r2SCAN+rVV10 run on Hf(NEt2)4 adsorbed on dried amorphous SiO2, with strained, exposed Si and 1.4 free OH per nm², associative (non-dissociative) adsorption at 0.34 nm⁻² (remark: one small patch, and a learned potential made the glass; the surface is metastable, as it has a lower form; at best metastable, as a reacted form is lower in r2SCAN+rVV10) finished: E_def(surface) = 1.83 eV, molecular deformation energy on adsorption = 1.57 eV, adsorbate-surface interaction energy relative to the deformed fragments = -5.04 eV, nonlocal dispersion contribution to the adsorption energy = -0.90 eV